First-principles data

r²SCAN run on Ba3 Hf1 O9 Sn2 in P4/mmm finished: enthalpy of formation = -2.9 eV per atom
LDA run on Co1 F6 K2 Mn1 in P4/mmm (remark: not the ground state; doubtful: it includes the strain energy of another functional's geometry) finished: enthalpy of formation = -2.6 eV per atom
rev-vdW-DF2 run on MoWSe2Te2 in P-6m2 finished: enthalpy of formation = -0.3 eV per atom
LDA run on Ga2 N1 P1 in P3m1 (remark: doubtful: it includes the strain energy of another functional's geometry) finished: enthalpy of formation = -0.3 eV per atom
PW91 run on Ga7 Pt3 in Im-3m (remark: doubtful: it includes the strain energy of another functional's geometry) finished: enthalpy of formation = -0.5 eV per atom
MACE-MPA-0 (machine-learned potential) run on Cd1 Pb1 Se2 in I4/mcm finished: enthalpy of formation = -0.4 eV per atom
LDA run on Ge1 Pb2 in Fm-3m finished: enthalpy of formation = 0.2 eV per atom
GGA-PBE run on C1 Ge1 Si2 in P3m1 finished: enthalpy of formation = 0.4 eV per atom
GGA-PBEsol run on Ba2 Fe1 Nb1 O6 in P4/mmm, FM state finished: enthalpy of formation = -2.6 eV per atom
MS2 run on C3 Hf8 N3 in Cm, Cm-type order, 67% pairs of dissimilar atoms (remark: doubtful: it includes the strain energy of another functional's geometry) finished: enthalpy of formation = -1.2 eV per atom
WC run on Ge1 Hf1 Si1 W1 in Pmmm finished: enthalpy of formation = -0.1 eV per atom
GGA-PBE run on Cl4 Cr4 O1 Se3 in Pmm2 (remark: doubtful: it includes the strain energy of another functional's geometry) finished: enthalpy of formation = -1.0 eV per atom